Simulation summary

hexagonal LiCu<sub>2</sub>Sn (space group P6<sub>3</sub>/mmc, No. 194); r²SCAN; N(E<sub>F</sub>): 0.21 per eV per atom
trigonal La<sub>3</sub>ZnAl<sub>2</sub> (space group P-3m1, No. 164); r²SCAN; Drude plasma frequency: 2.71 eV; RMS Fermi velocity: 3.04 ×10⁵ m/s; ρ<sub>0λ</sub> product: 25.5 ×10⁻¹⁶ Ω m²; minimum plasma frequency: 2.63 eV; ħω_p (max): 2.86 eV; resistivity–mean free path product along the best axis: 23.5 ×10⁻¹⁶ Ω m²
monoclinic Ba<sub>4</sub>Rh<sub>2</sub>Ag<sub>5</sub> (space group P2/m, No. 10); r²SCAN; CIELAB lightness: 75; CIELAB a* (+ red, − green): -1; yellowness (b*): 3; C*<sub>ab</sub>: 3
CsYSnI6 (space group P312); r²SCAN+rVV10; in-plane electron effective mass m*<sub>ab</sub>: 2.2 m₀; electron effective mass along the c axis: 24 m₀
orthorhombic Er<sub>3</sub>Ir<sub>3</sub>Ga<sub>8</sub> (space group Immm, No. 71); r²SCAN; ε<sub>2</sub>^inter(3 eV): 18; ε<sub>2</sub>^inter(5 eV): 9.6
monoclinic Y<sub>4</sub>SiAsTe<sub>2</sub> (space group P2/m, No. 10); r²SCAN+rVV10; ε<sub>2</sub>^inter(3 eV): 8.1; ε<sub>2</sub>^inter(5 eV): 10
orthorhombic LaSc<sub>2</sub>Zr (space group Pmmm, No. 47); r²SCAN; La 5d PDOS per atom integrated over occupied states: 2.8; centroid of the occupied La 5d PDOS (E<sub>F</sub> = 0): -1.17 eV; La 4f PDOS per atom integrated over occupied states: 0.1; centroid of the occupied La 4f PDOS (E<sub>F</sub> = 0): -0.62 eV; Sc 3d PDOS per atom integrated over occupied states: 1.7; centroid of the occupied Sc 3d PDOS (E<sub>F</sub> = 0): -0.93 eV
La3Mg3TlIn2 (space group P-62m); r²SCAN; reflectance at 450 nm: 59 %; reflectance at 550 nm: 64 %; reflectance at 633 nm: 64 %; reflectance at 650 nm: 63 %
rhombohedral CoPd<sub>2</sub>Cu (space group R-3m, No. 166); r²SCAN; shortest Co–Pd bond length: 2.62 Å; shortest Pd–Cu bond length: 2.64 Å
LiHP2O6 (space group C2/c); r²SCAN; electron band mass: 0.58 m₀
cubic Tb<sub>4</sub>RhIn (space group F-43m, No. 216); r²SCAN; bulk elastic modulus: 65 GPa
monoclinic MgTi<sub>11</sub>O<sub>20</sub> (space group Pm, No. 6); r²SCAN+U; linear pressure coefficient of E<sub>g</sub>: -5.7 meV/GPa; theoretical derivative of the band gap with respect to ln V: 1.00 eV; logarithmic volume derivative of the magnetic moment: 0.35; inverse volume compressibility: 177 GPa
trigonal NaVTeO<sub>6</sub> (space group P-31c, No. 163); r²SCAN+SOC; spin-splitting energy ΔE (VB): 0.00 meV; coefficient α of the SOC-induced valence-band spin splitting: 0.00 eV Å; magnitude of the conduction-band spin splitting: 0.00 meV; conduction band spin splitting parameter α<sub>c</sub>: 0.00 eV Å
Zr2As2TeS (space group Imm2); r²SCAN; first-neighbor distance r(As–As): 2.54 Å; shortest Zr–S bond length: 2.71 Å; shortest Zr–As bond length: 2.83 Å; shortest Zr–Te bond length: 2.84 Å
orthorhombic Sc<sub>3</sub>IrGe<sub>3</sub> (space group Cmcm, No. 63); r²SCAN; unscreened Drude ħω_p: 2.53 eV; minimum Drude plasma frequency over polarization directions: 2.35 eV; ħω of the lowest plasmon: 17.30 eV; solar absorptivity of the opaque material: 50 %; daylight transmittance of a 10 nm film: 28 %; width of the photon-energy range with hyperbolic dispersion: 0.00 eV
trigonal LaInTeO<sub>6</sub> (space group P312, No. 149); r²SCAN+SOC; spin-splitting energy ΔE (VB): 25 meV; magnitude of the conduction-band spin splitting: 0.00 meV
Cs2LaU3O12 (space group R-3m); r²SCAN; theoretical E<sub>g</sub>^SOC: 0.00 eV
Th3P4-type zirconium(IV) nitride; r²SCAN; mean net atomic charge of Zr from Bader analysis: 2.31 e; mean net atomic charge of N from Bader analysis: -1.73 e
tetragonal Ag<sub>2</sub>CoCl<sub>4</sub> (space group I-42m, No. 121); r²SCAN+U+rVV10 shifted to the HSE06 gap; ordinary refractive index at 589 nm: 1.94; n (E ∥ c, λ = 589 nm): 1.83
orthorhombic Nd<sub>2</sub>Ni<sub>7</sub>P<sub>4</sub> (space group Pmn2<sub>1</sub>, No. 31); r²SCAN; Drude plasma frequency: 1.97 eV; RMS Fermi velocity: 1.84 ×10⁵ m/s; ρ<sub>0λ</sub> product: 25.6 ×10⁻¹⁶ Ω m²; minimum plasma frequency: 1.61 eV; ħω_p (max): 2.24 eV; resistivity–mean free path product along the best axis: 20.1 ×10⁻¹⁶ Ω m²
LaTiSbO6 (space group Pna21); r²SCAN; shortest Ti–O bond length: 1.85 Å; shortest Sb–O bond length: 1.95 Å; shortest La–O bond length: 2.45 Å
tetragonal Pd<sub>12</sub>AuIn<sub>3</sub> (space group P4/mmm, No. 123); r²SCAN; shortest Pd–Au bond length: 2.80 Å; first-neighbor distance r(Pd–Pd): 2.80 Å; shortest Pd–In bond length: 2.81 Å
AuPO4 (space group I-4); r²SCAN; r2SCAN E<sub>g</sub> w/o SOC: 2.01 eV
triclinic C<sub>16</sub>H<sub>20</sub>CoO<sub>10</sub> (space group P-1, No. 2); r²SCAN+rVV10; shortest H–O bond length: 0.98 Å; shortest H–C bond length: 1.08 Å; shortest C–O bond length: 1.25 Å; first-neighbor distance r(C–C): 1.38 Å; shortest Co–O bond length: 2.07 Å